Computed values

| Crystal | Space group | Theory | Remark | Enthalpy of mixing ΔH_mix from the Cm end members In6P2As3Sb and Al6P2As3Sb [meV atom⁻¹] |
|---|---|---|---|---|
| monoclinic AlIn5P2As3Sb | Cm | rev-vdW-DF2 | doubtful: it includes the strain energy of another functional's geometry | 13.85 |